Relaxed structures from a DFT study of interstitial Na at the threading edge (a-type) dislocation in ZnO (P63mc)

They can include metastable forms and reference structures, such as a clean host or a free molecule. Learned potentials proposed many of the starting structures, and made any amorphous part.

The defect in the perfect supercell (NaO336Zn336, charge +1), relaxed in r2SCAN:
673
Lattice="17.7938 -19.6126 0 21.0291 19.6126 0 0 0 10.4225" pbc="T T T"
Zn 19.385 -14.956 0.033
Zn 22.648 -14.94 0.002
Zn 14.518 -12.072 0.014
Zn 17.827 -12.076 0.018
Zn 21.035 -12.136 0.002
Zn 1.644 -0.968 0.031
Zn 33.93 -0.997 0.018
Zn 37.203 -0.907 0.033
Zn 3.277 1.86 0.031
Zn 6.497 1.872 -0.001
Zn 32.272 1.868 0.014
Zn 33.965 4.672 0.018
Zn 17.793 15.867 0.002
Zn 21.028 15.872 0.002
Zn 24.275 15.85 0
Na 16.435 -16.961 0.929
O 16.208 -14.972 1.97
O 19.406 -14.935 2.013
O 22.649 -14.941 1.978
O 11.324 -12.142 1.973
O 14.562 -12.146 1.986
O 17.791 -12.138 1.99
O 21.035 -12.134 1.978
O 24.264 -12.14 1.97
O 9.705 -9.34 1.967
O 12.939 -9.338 1.971
O 16.176 -9.335 1.968
O 19.412 -9.335 1.973
O 22.649 -9.335 1.967
O 25.882 -9.339 1.964
O 8.088 -6.54 1.965
O 11.321 -6.536 1.965
O 14.557 -6.534 1.964
O 17.794 -6.534 1.964
O 21.03 -6.533 1.964
O 24.265 -6.535 1.962
O 27.498 -6.539 1.962
O 30.733 -6.541 1.965
O 6.472 -3.738 1.968
O 9.705 -3.735 1.964
O 12.94 -3.733 1.962
O 16.176 -3.732 1.961
O 19.412 -3.732 1.96
O 22.647 -3.733 1.961
O 25.881 -3.735 1.962
O 29.115 -3.738 1.965
O 32.35 -3.739 1.973
O 1.624 -0.925 2.003
O 4.86 -0.939 1.972
O 8.09 -0.934 1.968
O 11.325 -0.932 1.962
O 14.559 -0.931 1.96
O 17.794 -0.931 1.959
O 21.028 -0.931 1.959
O 24.263 -0.931 1.96
O 27.497 -0.933 1.964
O 30.731 -0.936 1.968
O 33.966 -0.934 1.99
O 37.196 -0.935 2.013
O 3.229 1.857 2.003
O 6.476 1.871 1.975
O 9.71 1.87 1.966
O 12.944 1.87 1.961
O 16.177 1.87 1.959
O 19.411 1.871 1.958
O 22.645 1.871 1.96
O 25.879 1.87 1.963
O 29.115 1.869 1.97
O 32.358 1.867 1.986
O 35.628 1.853 1.97
O 8.089 4.671 1.968
O 11.324 4.671 1.962
O 14.559 4.671 1.96
O 17.794 4.671 1.959
O 21.028 4.671 1.959
O 24.263 4.671 1.961
O 27.499 4.67 1.965
O 30.735 4.668 1.973
O 33.967 4.671 1.994
O 9.706 7.471 1.964
O 12.941 7.471 1.961
O 16.176 7.471 1.96
O 19.411 7.472 1.961
O 22.646 7.471 1.961
O 25.882 7.47 1.963
O 29.118 7.469 1.968
O 11.322 10.271 1.963
O 14.557 10.271 1.962
O 17.793 10.272 1.963
O 21.028 10.272 1.964
O 24.264 10.271 1.964
O 27.5 10.269 1.965
O 16.174 13.07 1.967
O 19.411 13.073 1.97
O 22.646 13.072 1.969
O 25.883 13.069 1.967
O 17.791 15.867 1.978
O 21.029 15.872 1.979
O 24.265 15.868 1.976
O 17.767 -17.73 2.372
Zn 14.525 -15.859 2.65
Zn 21.045 -15.877 2.604
Zn 12.931 -13.063 2.614
Zn 16.179 -13.081 2.61
Zn 22.655 -13.07 2.606
Zn 19.425 -13.05 2.611
Zn 11.319 -10.268 2.598
Zn 14.559 -10.259 2.599
Zn 17.794 -10.254 2.605
Zn 21.035 -10.259 2.6
Zn 24.267 -10.269 2.595
Zn 27.5 -10.273 2.591
Zn 9.706 -7.47 2.593
Zn 12.94 -7.462 2.594
Zn 16.176 -7.459 2.593
Zn 19.413 -7.459 2.594
Zn 22.649 -7.464 2.592
Zn 25.881 -7.471 2.591
Zn 29.113 -7.475 2.591
Zn 4.861 -4.679 2.597
Zn 8.093 -4.672 2.593
Zn 11.325 -4.665 2.591
Zn 14.559 -4.662 2.59
Zn 17.794 -4.661 2.589
Zn 21.029 -4.662 2.589
Zn 24.262 -4.667 2.589
Zn 27.494 -4.672 2.59
Zn 30.726 -4.678 2.595
Zn 3.253 -1.88 2.6
Zn 6.482 -1.874 2.6
Zn 9.712 -1.867 2.592
Zn 12.944 -1.864 2.589
Zn 16.177 -1.863 2.587
Zn 19.411 -1.863 2.587
Zn 22.644 -1.864 2.588
Zn 25.875 -1.868 2.589
Zn 29.106 -1.873 2.593
Zn 32.336 -1.878 2.605
Zn 35.572 -1.894 2.611
Zn 4.872 0.924 2.6
Zn 8.1 0.933 2.596
Zn 11.331 0.935 2.59
Zn 14.562 0.937 2.587
Zn 17.794 0.937 2.586
Zn 21.026 0.937 2.587
Zn 24.258 0.935 2.588
Zn 27.489 0.932 2.593
Zn 30.722 0.927 2.599
Zn 33.976 0.933 2.61
Zn 6.48 3.738 2.603
Zn 9.711 3.738 2.593
Zn 12.944 3.738 2.588
Zn 16.177 3.738 2.587
Zn 19.41 3.737 2.586
Zn 22.643 3.737 2.588
Zn 25.876 3.737 2.591
Zn 29.108 3.736 2.597
Zn 32.336 3.737 2.614
Zn 8.093 6.54 2.595
Zn 11.325 6.538 2.59
Zn 14.559 6.537 2.588
Zn 17.793 6.537 2.587
Zn 21.027 6.537 2.588
Zn 24.261 6.537 2.59
Zn 27.495 6.538 2.593
Zn 30.729 6.539 2.6
Zn 12.94 9.337 2.59
Zn 16.175 9.336 2.59
Zn 19.41 9.336 2.59
Zn 22.645 9.336 2.591
Zn 25.88 9.337 2.592
Zn 29.116 9.339 2.594
Zn 14.554 12.134 2.593
Zn 17.792 12.134 2.594
Zn 21.029 12.134 2.595
Zn 24.265 12.135 2.594
Zn 27.502 12.136 2.593
Zn 16.167 14.929 2.6
Zn 19.411 14.931 2.607
Zn 22.649 14.932 2.603
Zn 21.037 17.729 2.605
Zn 1.613 0.936 2.665
Zn 17.876 -15.826 2.823
Zn 37.202 0.836 2.822
O 14.55 -15.873 4.612
O 21.038 -15.864 4.584
O 12.938 -13.077 4.591
O 16.172 -13.067 4.59
O 19.418 -13.061 4.59
O 22.647 -13.07 4.584
O 11.324 -10.273 4.576
O 14.557 -10.259 4.575
O 17.793 -10.263 4.581
O 21.03 -10.264 4.578
O 24.263 -10.271 4.572
O 27.497 -10.274 4.569
O 9.708 -7.473 4.571
O 12.941 -7.464 4.57
O 16.176 -7.463 4.571
O 19.411 -7.464 4.571
O 22.646 -7.467 4.57
O 25.879 -7.471 4.568
O 29.113 -7.474 4.568
O 4.863 -4.681 4.574
O 8.093 -4.673 4.571
O 11.325 -4.667 4.568
O 14.559 -4.664 4.567
O 17.794 -4.664 4.566
O 21.028 -4.665 4.567
O 24.261 -4.668 4.567
O 27.494 -4.671 4.568
O 30.728 -4.674 4.572
O 3.256 -1.888 4.577
O 6.479 -1.873 4.578
O 9.711 -1.868 4.57
O 12.944 -1.865 4.566
O 16.177 -1.864 4.565
O 19.411 -1.864 4.564
O 22.644 -1.865 4.565
O 25.877 -1.868 4.567
O 29.109 -1.871 4.571
O 32.343 -1.873 4.581
O 35.578 -1.882 4.59
O 4.879 0.925 4.576
O 8.101 0.932 4.573
O 11.33 0.935 4.568
O 14.562 0.936 4.565
O 17.794 0.937 4.564
O 21.027 0.936 4.564
O 24.26 0.935 4.566
O 27.491 0.932 4.569
O 30.721 0.928 4.575
O 33.96 0.932 4.59
O 6.475 3.737 4.581
O 9.709 3.737 4.57
O 12.942 3.738 4.566
O 16.177 3.738 4.564
O 19.411 3.738 4.564
O 22.645 3.738 4.565
O 25.88 3.737 4.568
O 29.116 3.736 4.575
O 32.351 3.738 4.591
O 8.088 6.539 4.573
O 11.323 6.538 4.568
O 14.558 6.539 4.566
O 17.793 6.539 4.565
O 21.029 6.539 4.566
O 24.264 6.538 4.567
O 27.5 6.537 4.571
O 30.736 6.536 4.578
O 12.938 9.338 4.567
O 16.175 9.339 4.567
O 19.411 9.339 4.568
O 22.647 9.338 4.569
O 25.883 9.337 4.569
O 29.12 9.336 4.572
O 14.554 12.137 4.57
O 17.791 12.139 4.572
O 21.029 12.139 4.573
O 24.266 12.137 4.572
O 27.505 12.135 4.571
O 16.168 14.936 4.578
O 19.408 14.938 4.585
O 22.649 14.937 4.581
O 21.022 17.729 4.585
O 1.644 0.918 4.696
O 17.797 -15.846 4.784
O 37.18 0.914 4.784
Zn 22.668 -14.933 5.216
Zn 11.313 -12.133 5.21
Zn 14.545 -12.116 5.199
Zn 17.801 -12.123 5.204
Zn 21.044 -12.12 5.215
Zn 24.273 -12.134 5.203
Zn 9.702 -9.336 5.2
Zn 12.934 -9.325 5.2
Zn 16.175 -9.322 5.204
Zn 19.416 -9.324 5.203
Zn 22.653 -9.329 5.201
Zn 25.884 -9.337 5.197
Zn 8.09 -6.54 5.199
Zn 11.321 -6.53 5.197
Zn 14.558 -6.527 5.197
Zn 17.795 -6.526 5.197
Zn 21.031 -6.528 5.197
Zn 24.265 -6.533 5.196
Zn 27.497 -6.539 5.196
Zn 30.729 -6.545 5.197
Zn 6.478 -3.743 5.201
Zn 9.709 -3.734 5.197
Zn 12.943 -3.73 5.195
Zn 16.177 -3.728 5.194
Zn 19.412 -3.728 5.194
Zn 22.645 -3.731 5.194
Zn 25.877 -3.735 5.195
Zn 29.109 -3.741 5.197
Zn 32.342 -3.749 5.203
Zn 1.632 -0.99 5.191
Zn 33.958 -0.951 5.204
Zn 4.867 -0.942 5.21
Zn 8.098 -0.935 5.2
Zn 11.329 -0.931 5.196
Zn 14.561 -0.929 5.193
Zn 17.794 -0.929 5.192
Zn 21.027 -0.93 5.192
Zn 24.259 -0.932 5.194
Zn 27.489 -0.936 5.196
Zn 30.719 -0.942 5.204
Zn 3.29 1.883 5.191
Zn 6.496 1.869 5.205
Zn 9.72 1.87 5.198
Zn 12.948 1.871 5.194
Zn 16.178 1.871 5.192
Zn 19.41 1.871 5.192
Zn 22.642 1.87 5.193
Zn 25.872 1.869 5.195
Zn 29.099 1.867 5.2
Zn 32.323 1.866 5.199
Zn 8.099 4.673 5.202
Zn 11.329 4.671 5.196
Zn 14.561 4.671 5.193
Zn 17.794 4.671 5.192
Zn 21.027 4.67 5.193
Zn 24.26 4.67 5.195
Zn 27.491 4.67 5.199
Zn 30.721 4.673 5.21
Zn 33.946 4.682 5.239
Zn 9.71 7.473 5.197
Zn 12.942 7.47 5.195
Zn 16.176 7.469 5.194
Zn 19.41 7.469 5.194
Zn 22.645 7.469 5.195
Zn 25.878 7.47 5.197
Zn 29.112 7.472 5.201
Zn 11.322 10.271 5.196
Zn 14.556 10.267 5.196
Zn 17.792 10.267 5.197
Zn 21.028 10.267 5.197
Zn 24.264 10.267 5.198
Zn 27.499 10.268 5.198
Zn 16.171 13.062 5.202
Zn 19.409 13.061 5.203
Zn 22.648 13.062 5.203
Zn 25.887 13.062 5.2
Zn 17.783 15.852 5.215
Zn 21.031 15.852 5.217
Zn 24.277 15.854 5.206
Zn 17.816 -17.759 5.264
Zn 16.133 -14.906 5.261
Zn 19.473 -14.899 5.26
Zn 37.198 -1.011 5.26
Zn 35.533 1.885 5.261
O 16.127 -14.898 7.245
O 19.447 -14.914 7.233
O 22.656 -14.935 7.195
O 11.318 -12.138 7.188
O 14.533 -12.111 7.178
O 17.809 -12.124 7.185
O 21.037 -12.128 7.193
O 24.269 -12.136 7.181
O 9.702 -9.338 7.178
O 12.929 -9.325 7.178
O 16.175 -9.33 7.182
O 19.419 -9.327 7.18
O 22.652 -9.332 7.179
O 25.883 -9.338 7.175
O 8.087 -6.539 7.177
O 11.318 -6.531 7.175
O 14.557 -6.531 7.175
O 17.795 -6.531 7.175
O 21.032 -6.531 7.174
O 24.266 -6.534 7.174
O 27.498 -6.539 7.173
O 30.732 -6.544 7.175
O 6.472 -3.74 7.179
O 9.705 -3.733 7.175
O 12.94 -3.732 7.173
O 16.176 -3.731 7.172
O 19.412 -3.731 7.171
O 22.647 -3.732 7.171
O 25.88 -3.735 7.172
O 29.113 -3.739 7.175
O 32.346 -3.749 7.181
O 1.627 -1.014 7.173
O 33.963 -0.957 7.185
O 37.198 -0.981 7.233
O 4.854 -0.935 7.191
O 8.091 -0.933 7.178
O 11.325 -0.932 7.174
O 14.56 -0.931 7.171
O 17.794 -0.931 7.17
O 21.028 -0.931 7.17
O 24.262 -0.932 7.171
O 27.494 -0.934 7.174
O 30.727 -0.938 7.182
O 3.308 1.898 7.173
O 6.496 1.874 7.183
O 9.718 1.872 7.176
O 12.946 1.871 7.172
O 16.178 1.871 7.17
O 19.41 1.871 7.169
O 22.642 1.871 7.17
O 25.873 1.871 7.173
O 29.098 1.871 7.177
O 32.314 1.874 7.178
O 35.524 1.886 7.245
O 8.095 4.674 7.18
O 11.327 4.672 7.174
O 14.56 4.671 7.171
O 17.794 4.671 7.17
O 21.028 4.671 7.17
O 24.262 4.671 7.172
O 27.495 4.671 7.177
O 30.729 4.671 7.188
O 33.964 4.672 7.219
O 9.707 7.472 7.175
O 12.941 7.471 7.172
O 16.176 7.471 7.172
O 19.411 7.471 7.172
O 22.645 7.471 7.172
O 25.88 7.47 7.175
O 29.115 7.47 7.178
O 11.323 10.271 7.173
O 14.557 10.269 7.174
O 17.793 10.27 7.175
O 21.028 10.269 7.175
O 24.263 10.269 7.175
O 27.499 10.268 7.176
O 16.173 13.066 7.179
O 19.41 13.067 7.181
O 22.646 13.066 7.181
O 25.885 13.062 7.177
O 24.273 15.85 7.183
O 17.787 15.862 7.193
O 21.027 15.863 7.195
O 17.817 -17.758 7.363
Zn 17.789 -15.765 7.741
Zn 1.782 0.838 7.663
Zn 37.106 0.88 7.742
Zn 12.93 -13.058 7.822
Zn 22.659 -13.063 7.815
Zn 16.164 -12.989 7.787
Zn 19.428 -13.033 7.847
Zn 11.317 -10.264 7.809
Zn 21.037 -10.253 7.813
Zn 24.269 -10.267 7.807
Zn 27.5 -10.273 7.803
Zn 14.547 -10.237 7.809
Zn 17.8 -10.243 7.808
Zn 9.705 -7.468 7.804
Zn 12.936 -7.453 7.804
Zn 16.177 -7.454 7.804
Zn 19.415 -7.454 7.804
Zn 22.649 -7.462 7.804
Zn 25.881 -7.47 7.802
Zn 29.112 -7.477 7.802
Zn 4.868 -4.69 7.809
Zn 8.094 -4.672 7.805
Zn 11.324 -4.662 7.802
Zn 14.559 -4.66 7.801
Zn 17.794 -4.659 7.8
Zn 21.029 -4.66 7.8
Zn 24.262 -4.666 7.801
Zn 27.492 -4.673 7.802
Zn 30.722 -4.682 7.805
Zn 3.268 -1.912 7.827
Zn 6.484 -1.875 7.807
Zn 9.713 -1.867 7.803
Zn 12.945 -1.863 7.8
Zn 16.178 -1.862 7.798
Zn 19.411 -1.862 7.798
Zn 22.643 -1.864 7.799
Zn 25.873 -1.869 7.8
Zn 29.102 -1.876 7.804
Zn 32.329 -1.889 7.808
Zn 35.559 -1.904 7.847
Zn 4.907 0.928 7.827
Zn 8.113 0.932 7.809
Zn 11.335 0.935 7.802
Zn 14.564 0.937 7.799
Zn 17.794 0.937 7.798
Zn 21.025 0.937 7.798
Zn 24.254 0.935 7.799
Zn 27.48 0.931 7.803
Zn 30.697 0.926 7.808
Zn 33.889 0.9 7.787
Zn 6.487 3.74 7.813
Zn 9.715 3.738 7.805
Zn 12.945 3.738 7.8
Zn 16.177 3.737 7.798
Zn 19.41 3.737 7.798
Zn 22.642 3.737 7.799
Zn 25.874 3.736 7.802
Zn 29.103 3.736 7.808
Zn 32.331 3.736 7.822
Zn 8.095 6.542 7.807
Zn 11.326 6.538 7.802
Zn 14.56 6.537 7.799
Zn 17.793 6.537 7.799
Zn 21.027 6.536 7.799
Zn 24.26 6.537 7.801
Zn 27.493 6.538 7.804
Zn 30.725 6.542 7.811
Zn 12.94 9.336 7.801
Zn 16.175 9.335 7.801
Zn 19.41 9.334 7.802
Zn 22.645 9.335 7.802
Zn 25.88 9.336 7.803
Zn 29.115 9.339 7.806
Zn 14.552 12.132 7.804
Zn 17.791 12.131 7.807
Zn 21.028 12.131 7.807
Zn 24.266 12.132 7.806
Zn 27.504 12.133 7.805
Zn 16.163 14.924 7.813
Zn 19.407 14.925 7.815
Zn 22.651 14.925 7.813
Zn 14.531 -15.862 7.881
Zn 21.061 -15.868 7.853
Zn 21.037 17.711 7.853
Zn 17.928 -17.823 9.573
O 1.751 0.856 9.698
O 17.74 -15.873 9.783
O 21.005 -15.885 9.828
O 12.952 -13.082 9.803
O 19.398 -13.085 9.823
O 22.641 -13.078 9.793
O 16.173 -12.939 9.77
O 11.325 -10.275 9.788
O 21.026 -10.274 9.791
O 24.261 -10.275 9.785
O 27.496 -10.276 9.78
O 14.549 -10.234 9.786
O 17.802 -10.237 9.786
O 9.708 -7.473 9.782
O 12.937 -7.455 9.781
O 16.176 -7.454 9.781
O 19.415 -7.456 9.782
O 22.645 -7.471 9.782
O 25.877 -7.474 9.78
O 29.111 -7.477 9.78
O 4.861 -4.681 9.787
O 8.092 -4.673 9.782
O 11.323 -4.663 9.78
O 14.559 -4.661 9.778
O 17.794 -4.661 9.778
O 21.029 -4.662 9.778
O 24.26 -4.67 9.778
O 27.492 -4.675 9.779
O 30.723 -4.682 9.782
O 3.251 -1.889 9.802
O 6.48 -1.874 9.784
O 9.71 -1.866 9.781
O 12.943 -1.863 9.778
O 16.177 -1.862 9.776
O 19.41 -1.863 9.776
O 22.643 -1.865 9.776
O 25.873 -1.87 9.778
O 29.102 -1.877 9.781
O 32.325 -1.894 9.786
O 35.59 -1.853 9.823
O 4.878 0.93 9.801
O 8.1 0.933 9.786
O 11.329 0.936 9.78
O 14.561 0.937 9.776
O 17.794 0.938 9.775
O 21.026 0.937 9.775
O 24.256 0.935 9.777
O 27.481 0.931 9.78
O 30.695 0.922 9.786
O 33.85 0.868 9.77
O 37.174 0.977 9.784
O 6.464 3.738 9.791
O 9.704 3.738 9.783
O 12.941 3.738 9.778
O 16.176 3.739 9.776
O 19.411 3.739 9.776
O 22.645 3.738 9.777
O 25.881 3.737 9.78
O 29.118 3.735 9.787
O 32.363 3.728 9.803
O 8.084 6.537 9.785
O 11.322 6.538 9.78
O 14.558 6.539 9.777
O 17.793 6.54 9.777
O 21.029 6.539 9.777
O 24.264 6.539 9.779
O 27.501 6.537 9.783
O 30.739 6.534 9.79
O 12.939 9.339 9.779
O 16.176 9.34 9.779
O 19.411 9.341 9.78
O 22.646 9.34 9.78
O 25.882 9.338 9.781
O 29.12 9.335 9.783
O 14.557 12.14 9.782
O 17.794 12.142 9.785
O 21.028 12.142 9.785
O 24.264 12.14 9.784
O 27.504 12.135 9.783
O 16.176 14.944 9.792
O 19.411 14.947 9.793
O 22.643 14.945 9.792
O 21.024 17.767 9.829
O 14.603 -15.903 9.879
Zn 16.151 -14.731 10.358
Zn 11.317 -12.137 10.418
Zn 24.266 -12.139 10.415
Zn 9.702 -9.337 10.411
Zn 12.923 -9.31 10.417
Zn 16.177 -9.312 10.413
Zn 19.426 -9.311 10.418
Zn 22.65 -9.334 10.412
Zn 25.882 -9.34 10.409
Zn 30.727 -6.551 10.41
Zn 8.089 -6.54 10.41
Zn 11.317 -6.525 10.41
Zn 14.557 -6.522 10.409
Zn 17.796 -6.522 10.409
Zn 21.035 -6.524 10.409
Zn 24.264 -6.535 10.407
Zn 27.495 -6.542 10.407
Zn 32.336 -3.764 10.418
Zn 6.478 -3.742 10.413
Zn 9.707 -3.732 10.409
Zn 12.941 -3.728 10.407
Zn 16.177 -3.726 10.406
Zn 19.412 -3.727 10.405
Zn 22.646 -3.73 10.406
Zn 25.876 -3.737 10.406
Zn 29.106 -3.745 10.41
Zn 4.87 -0.944 10.417
Zn 8.097 -0.935 10.413
Zn 11.328 -0.93 10.407
Zn 14.561 -0.928 10.405
Zn 17.794 -0.928 10.404
Zn 21.026 -0.929 10.404
Zn 24.258 -0.932 10.405
Zn 27.485 -0.937 10.408
Zn 30.711 -0.948 10.413
Zn 35.391 1.782 10.357
Zn 9.719 1.871 10.411
Zn 12.947 1.872 10.406
Zn 16.178 1.872 10.404
Zn 19.409 1.872 10.403
Zn 22.639 1.871 10.405
Zn 25.865 1.871 10.408
Zn 29.082 1.869 10.416
Zn 8.092 4.672 10.413
Zn 11.326 4.671 10.407
Zn 14.56 4.671 10.405
Zn 17.793 4.671 10.404
Zn 21.027 4.671 10.404
Zn 24.26 4.671 10.406
Zn 27.492 4.671 10.41
Zn 30.727 4.671 10.418
Zn 9.707 7.471 10.409
Zn 12.941 7.47 10.406
Zn 16.176 7.471 10.405
Zn 19.41 7.471 10.405
Zn 22.645 7.471 10.406
Zn 25.879 7.471 10.408
Zn 29.114 7.471 10.413
Zn 11.321 10.268 10.408
Zn 14.557 10.268 10.407
Zn 17.793 10.27 10.408
Zn 21.028 10.27 10.409
Zn 24.263 10.269 10.409
Zn 27.5 10.268 10.41
Zn 16.174 13.067 10.412
Zn 19.41 13.07 10.415
Zn 22.646 13.069 10.414
Zn 25.886 13.062 10.413
